diamond cubic silicon, substitutional rhodium impurity (Rh_Si), charge 0, spin 1/2, about C3v symmetry, nucleus: Rh with 4 Si at 2.30 to 2.34 Å, part of the defect, 2.34 Å from the atom with the most spin by DD-PBE0 on HSE06 geometries (remark: sensitive to the k-mesh) => site spin magnetisation (Voronoi-cell integration) 0.215 electrons